[r²SCAN] diamond-cubic Ge [Fd-3m], substitutional B atom neighboring a substitutional N atom, net magnetization 0 μB (q = 0), 1 μB (q = -1) (remark: the pair isn't bound at some charges; such barriers missed their lab check, and real ones can be far lower): non-radiative electron-capture barrier by Marcus theory, starting from charge state 0 = 0.02 eV, nonradiative hole capture barrier in the Marcus approximation, charge state -1 before capture = 0.48 eV
[DD-r2SCAN] α-GaN, Ta interstitial defect, net magnetization 0 μB (q = +3), 1 μB (q = +2) (remark: the same atoms are lower as another defect; such barriers missed their lab check, and real ones can be far lower): non-radiative electron-capture barrier by Marcus theory, starting from charge state +3 = 0.15 eV